Mg8Ga (I4/mmm) / MACE-MPA-0 (machine-learned potential) / C44: 21.56 GPa / ν_VRH: 0.319 / polycrystalline longitudinal sound velocity: 5.060 km s⁻¹ / S-wave velocity of the polycrystalline material: 2.610 km s⁻¹ / ΘD (elastic): 310.6 K
BaY3Ru (P63/mmc) / PET-OMAD-S (machine-learned potential) / C44: 15.88 GPa / ν_VRH: 0.255 / polycrystalline longitudinal sound velocity: 3.445 km s⁻¹ / S-wave velocity of the polycrystalline material: 1.975 km s⁻¹ / ΘD (elastic): 206.3 K
RuRhAl2 (P4/mmm) / PET-OMat-S (machine-learned potential) / C44: 109.8 GPa / ν_VRH: 0.265 / polycrystalline longitudinal sound velocity: 6.498 km s⁻¹ / S-wave velocity of the polycrystalline material: 3.674 km s⁻¹ / ΘD (elastic): 510.6 K
Ta2Co2Al (P4/mbm) / SevenNet-0 (machine-learned potential) / C44: 37.56 GPa / ν_VRH: 0.439 / polycrystalline longitudinal sound velocity: 4.563 km s⁻¹ / S-wave velocity of the polycrystalline material: 1.508 km s⁻¹ / ΘD (elastic): 209.2 K
Sr2CdGe2OS6 (P-421m) / DFT-PBEsol / C44: 15.03 GPa / highest Gamma-point phonon wavenumber of the calculated cell: 654.9 cm-1 / ν_VRH: 0.317 / polycrystalline longitudinal sound velocity: 4.280 km s⁻¹ / S-wave velocity of the polycrystalline material: 2.216 km s⁻¹ / ΘD (elastic): 257.6 K
Pt4Cu (I4/m) / MEAM (force field) / C44: 71.77 GPa / ν_VRH: 0.396 / polycrystalline longitudinal sound velocity: 4.085 km s⁻¹ / S-wave velocity of the polycrystalline material: 1.693 km s⁻¹ / ΘD (elastic): 233.6 K
CoPd4Ni4 (I4/mmm) / EAM (force field) / C44: 80.71 GPa / highest Gamma-point phonon wavenumber of the calculated cell: 233.1 cm-1 / ν_VRH: 0.357 / polycrystalline longitudinal sound velocity: 4.696 km s⁻¹ / S-wave velocity of the polycrystalline material: 2.211 km s⁻¹ / ΘD (elastic): 315.9 K
Ti4VGa3 (I4/mcm) / PET-OMat-S (machine-learned potential) / C44: 40.68 GPa / ν_VRH: 0.295 / polycrystalline longitudinal sound velocity: 5.766 km s⁻¹ / S-wave velocity of the polycrystalline material: 3.111 km s⁻¹ / ΘD (elastic): 411.3 K
AgCuZn2 (I-4m2) / PET-MAD-S 1.6 (machine-learned potential) / C44: 46.65 GPa / ν_VRH: 0.389
Zr3Pt2PdZn3 (P-62m) / MACE-MPA-0 (machine-learned potential) / C44: 51.74 GPa / ν_VRH: 0.364 / polycrystalline longitudinal sound velocity: 4.193 km s⁻¹ / S-wave velocity of the polycrystalline material: 1.937 km s⁻¹ / ΘD (elastic): 248.7 K
ScZrZn2 (Fm-3m) / DFT (LDA) / C44: 75.96 GPa / ν_VRH: 0.315 / polycrystalline longitudinal sound velocity: 5.102 km s⁻¹ / S-wave velocity of the polycrystalline material: 2.652 km s⁻¹ / ΘD (elastic): 341.7 K
Ta8Rh (I4/mmm) / PET-OMat-S (machine-learned potential) / C44: 56.24 GPa / highest Gamma-point phonon wavenumber of the calculated cell: 162.2 cm-1 / ν_VRH: 0.375 / polycrystalline longitudinal sound velocity: 4.102 km s⁻¹ / S-wave velocity of the polycrystalline material: 1.835 km s⁻¹ / ΘD (elastic): 236.4 K